compound; space group; system; functional; remark; overall reaction energy per atom removed [eV]
ZnCl₂(100) (δ polymorph); -; reaction Zn* + 2 Cl* + N2H4(g) → Zn vacancy + ZnCl2(N2H4)(g) at a top Zn atom (originally bonded to 4 Cl), simulation cell with a 1.82 nm² cross-section parallel to the surface; HSE06-D3(BJ)//r2SCAN+rVV10; not checked against measurements; 1.60
SnF4(001); -; reaction Sn* + 4 F* + 2 CH4(g) → Sn vacancy + SnF2(CH3)2(g) + 2 HF(g) at a top Sn atom (originally bonded to 6 F), 1.65 nm² cell; RPBE//r2SCAN+rVV10; r2SCAN+rVV10 missed its lab check on which materials etch; 2.46
bare bixbyite In2O3(111); -; reaction In* + 3 HCl(g) + 2 CH3CN(g) → In vacancy holding 3 H + InCl3(CH3CN)2(g) at a top In atom (originally bonded to 5 O), 1.78 nm² cell; ωB97M-V//r2SCAN+rVV10; not checked against measurements; -2.76
bulk solid ZnO; P63mc; etch reaction ZnO(s) + 2 HCl(g) + 2 CH3CN(g) → ZnCl2(CH3CN)2(g) + H2O(g); r2SCAN+rVV10; -; -1.12
Ir(111) with an adatom; -; reaction Ir* + 3 Hhfac(g) → Ir(hfac)3(g) + 1.5 H2(g) at the added Ir atom (originally bonded to 3 Ir), simulation cell with a 1.59 nm² cross-section parallel to the surface; rev-vdW-DF2//r2SCAN+rVV10; "not checked against measurements; its electronic state is in doubt"; -0.98
F-terminated m-HfO₂(1̄11) (18.3 F nm⁻²); -; reaction Hf* + 4 F* + 3 Si(CH3)3(OCH3)(g) → Hf vacancy + HfF(OCH3)3(g) + 3 SiF(CH3)3(g) at a top Hf atom (originally bonded to already come out onto the surface, 6.3 Å from its site, and has 6 F), rebuilt surface, 1.31 nm² simulation cell; ωB97M-V//r2SCAN+rVV10; "r2SCAN+rVV10 missed its lab check on which materials etch; the surface has many rebuilt forms, and lower ones may exist; the surface is metastable, as it has a lower form"; 2.63
HfF4(100); -; reaction Hf* + 4 F* + 2 Zn(C2H5)2(g) → Hf vacancy + HfF2(C2H5)2(g) + 2 ZnF(C2H5)(g) at a top Hf atom (originally bonded to 6 F), 1.52 nm² cell; r2SCAN+rVV10; this method missed its lab check on which materials etch; 5.87
HfF₄ (amorphous); -; reaction Hf* + 4 F* + Ga(NMe2)3(g) → Hf vacancy + HfF3(NMe2)(g) + GaF(NMe2)2(g) at a top Hf atom (originally bonded to 6 F), simulation cell with a 1.39 nm² cross-section parallel to the surface; ωB97M-V//r2SCAN+rVV10; "r2SCAN+rVV10 missed its lab check on which materials etch; one site of one small amorphous model"; 3.45
fluorinated α-Al2O3(0001), with 10.2 F per nm²; -; reaction Al* + 3 F* + 3 Zn(C2H5)2(g) → Al vacancy + Al(C2H5)3(g) + 3 ZnF(C2H5)(g) at a top Al atom (originally bonded to 3 F and 3 O), in a rebuilt form of the surface, 1.37 nm² cell; HSE06-D3(BJ)//r2SCAN+rVV10; "r2SCAN+rVV10 missed its lab check on which materials etch; the starting site has a lower form; the surface has many rebuilt forms, and lower ones may exist"; 6.76
CdF₂(111); -; reaction Cd* + 2 F* + 2 CH4(g) → Cd vacancy + Cd(CH3)2(g) + 2 HF(g) at a top Cd atom (originally bonded to 7 F), simulation cell with a 1.50 nm² cross-section parallel to the surface; ωB97M-V//r2SCAN+rVV10; r2SCAN+rVV10 missed its lab check on which materials etch; 6.10
bulk solid TiO₂; I41/amd; etch reaction TiO2(s) + 4 Hhfac(g) → Ti(hfac)4(g) + 2 H2O(g); r2SCAN+rVV10; -; -0.04
AlF₃ (amorphous); -; reaction Al* + 3 F* + 3 Zn(C2H5)2(g) → Al vacancy + Al(C2H5)3(g) + 3 ZnF(C2H5)(g) at a top Al atom (originally bonded to 5 F), simulation cell with a 1.39 nm² cross-section parallel to the surface; HSE06-D3(BJ)//r2SCAN+rVV10; "r2SCAN+rVV10 missed its lab check on which materials etch; one site of one small amorphous model"; 6.15